DFT results

* Ag$_{2}$PdO$_{2}$ (silver palladium oxide) (#12): r2SCAN calculated a$_{V}$ (lowest direct gap) -1.60 eV, B 93.6 GPa
* MgHf$_{4}$Se$_{8}$ (magnesium hafnium selenide) (#12): r2SCAN hafnium 5d density of states at the Fermi energy per eV per hafnium atom 0.81, selenium 4p density of states at the Fermi energy per eV per selenium atom 0.094